First-principles data

Calculations on an O atom (bonded to 3 Ga at 1.85 to 1.94 Å) in non-crystalline In–Ga–Zn oxide with [In]:[Ga]:[Zn] = 2:3:1 (defect-free quenched configuration #5) with HSE06 on r2SCAN geometries (remark: such values missed their lab check; a learned potential made the glass) yield a quadrupole coupling C_Q of ¹⁷O of 6.72 MHz.